Fe5Ga [Cmmm] by DFT (r2SCAN) → V/N 12.1 Å^3/atom